{"formula": "Au₃Cu₂Sr", "sg": "P6/mmm, no. 191", "xc": "r2SCAN meta-GGA", "unscreened plasma energy of the conduction electrons [eV]": 6.10, "minimum principal-axis bare plasma energy ħω_p,min [eV]": 5.56, "localized surface plasmon resonance quality factor −ε_1/ε_2 at 633 nm": 1.2, "opaque-surface solar absorptance α_sol [%]": 30, "visible light transmittance of a 10 nm film [%]": 43, "spectral extent of optical hyperbolicity [eV]": 0.00}
{"formula": "LaHfTaN3", "sg": "P21/m", "xc": "r2SCAN meta-GGA", "unscreened plasma energy of the conduction electrons [eV]": 2.75, "minimum principal-axis bare plasma energy ħω_p,min [eV]": 2.06, "energy of the lowest plasmon mode [eV]": 14.07, "opaque-surface solar absorptance α_sol [%]": 59, "visible light transmittance of a 10 nm film [%]": 43, "spectral extent of optical hyperbolicity [eV]": 0.00}
{"formula": "CoAl5", "sg": "I4/mcm", "xc": "r2SCAN meta-GGA", "unscreened plasma energy of the conduction electrons [eV]": 2.68, "minimum principal-axis bare plasma energy ħω_p,min [eV]": 2.34, "energy of the lowest plasmon mode [eV]": 17.08, "opaque-surface solar absorptance α_sol [%]": 41, "visible light transmittance of a 10 nm film [%]": 13, "spectral extent of optical hyperbolicity [eV]": 0.00}
{"formula": "Al₃Y₂Zn₄", "sg": "Cmce, no. 64", "xc": "r2SCAN meta-GGA", "unscreened plasma energy of the conduction electrons [eV]": 3.79, "minimum principal-axis bare plasma energy ħω_p,min [eV]": 2.80, "energy of the lowest plasmon mode [eV]": 13.78, "localized surface plasmon resonance quality factor −ε_1/ε_2 at 633 nm": 0.31, "opaque-surface solar absorptance α_sol [%]": 35, "visible light transmittance of a 10 nm film [%]": 21}
{"formula": "discandium carbide", "sg": "Cmcm, no. 63", "xc": "r2SCAN meta-GGA", "unscreened plasma energy of the conduction electrons [eV]": 1.94, "minimum principal-axis bare plasma energy ħω_p,min [eV]": 1.31, "energy of the lowest plasmon mode [eV]": 11.84, "opaque-surface solar absorptance α_sol [%]": 59, "visible light transmittance of a 10 nm film [%]": 38, "spectral extent of optical hyperbolicity [eV]": 0.00}
{"formula": "Al₅GaRu₆", "sg": "Immm, no. 71", "xc": "r2SCAN meta-GGA", "unscreened plasma energy of the conduction electrons [eV]": 6.86, "minimum principal-axis bare plasma energy ħω_p,min [eV]": 6.63, "energy of the lowest plasmon mode [eV]": 2.17, "optical transparency window width ΔE above the plasmon [eV]": 0.00, "localized surface plasmon resonance quality factor −ε_1/ε_2 at 633 nm": 1.4, "opaque-surface solar absorptance α_sol [%]": 30}
{"formula": "Ca4Rh2Zn3", "sg": "C2/m", "xc": "r2SCAN meta-GGA", "unscreened plasma energy of the conduction electrons [eV]": 3.36, "minimum principal-axis bare plasma energy ħω_p,min [eV]": 2.76, "energy of the lowest plasmon mode [eV]": 8.15, "localized surface plasmon resonance quality factor −ε_1/ε_2 at 633 nm": 0.48, "opaque-surface solar absorptance α_sol [%]": 41, "visible light transmittance of a 10 nm film [%]": 42}
{"formula": "Ir₂RhV", "sg": "Cmcm, no. 63", "xc": "r2SCAN meta-GGA", "unscreened plasma energy of the conduction electrons [eV]": 4.92, "minimum principal-axis bare plasma energy ħω_p,min [eV]": 4.55, "opaque-surface solar absorptance α_sol [%]": 34, "visible light transmittance of a 10 nm film [%]": 6, "spectral extent of optical hyperbolicity [eV]": 0.00, "avg. Im ε_inter for λ from 800 to 2500 nm": 43}